Computed values

With r2SCAN+rVV10, we obtain for HCOOH on Si(111) terminated by one H atom per surface Si atom (coverage 0.87 per nm², intact) a minimum nonbonded O(ads)···H(surf) distance of 2.71 Å, a largest-magnitude change in C-O bond length on adsorption (signed) of -0.005 Å, a largest-magnitude change in O-H bond length on adsorption (signed) of 0.002 Å and a largest-magnitude change in C-H bond length on adsorption (signed) of 0.000 Å.

Calculations on the aqueous equilibrium [Au(H2O)4]³⁺ + C2H3N3 ⇌ [Au(C2H3N3)(H2O)3]³⁺ + H2O (ligand, in any protonation state: 1,2,4-triazole) with ωB97M-V/C-PCM//B3LYP-D4 with no outer waters (remark: the same calculation in ωB97M-V/SMD missed its lab check) yield a lg K for complex formation at 25 °C of 24.0.